Calculated properties

Within r²SCAN+rVV10, Pd2VSe3 [P21/m] is found to have a mean Bader basin volume (Pd) of 17.8 Å³, a mean Bader basin volume (V) of 9.8 Å³ and a mean Bader basin volume (Se) of 24.1 Å³.

Within r²SCAN+rVV10, La$_4$RhPSe$_2$ [P2/m] is found to have a mean Bader basin volume (La) of 22.8 Å³, a mean Bader basin volume (Rh) of 31.9 Å³, a mean Bader basin volume (P) of 31.7 Å³ and a mean Bader basin volume (Se) of 33.7 Å³.